Computed values

Compound, Space group, Method, avg. Bader vol. (Ta) [Å3], avg. Bader vol. (Mn) [Å3], avg. Bader vol. (Fe) [Å3]
Ta3MnFe2, Cmmm, r2SCAN, 14.6, 13.9, 13.9